Simulation summary

At the HISS level, O_i point defect near the interface of a-SiO2 on a-InGaZnO4 (a-InGaZnO4, distance to interface 1: 5.7 Å, bonded neighbors at q = +2: 1 In, 1 O, 1 Zn, at q = -2: 2 Ga, 1 In, 1 Zn) (remark: one site in one model; the defect moves or rebonds away from this site; not converged with the cell's size; an unsure charge correction; its depth differs with its charge; the same calculation in HSE06 missed its lab check) shows an effective U for charge state +1 of -0.45 eV.